First-principles data

According to HSE06, carbon interstitial close to the amorphous Al2O3/amorphous InGaZn4O7 interface (a-Al2O3, distance to interface 2 = 2.0 Å, q = +2: bonds to 1 Al + 2 O, q = 0: bonds to 2 Al + 1 O) (remark: one site in one model; this method missed its lab check) has an isotropic C-13 hyperfine coupling of the atom with the most spin (charge state +1) of 152.6 MHz.
According to HSE06, C on Si's site with added H near the interface of nitrided SiO2 on 4H-SiC(11-20) (distance 2.3 Å from interface 1 into 4H-SiC) (remark: one site in one model; the passivant doesn't stay bonded at the defect; this method missed its lab check) has an isotropic C-13 hyperfine coupling of the atom with the most spin (charge state 0) of 112.5 MHz.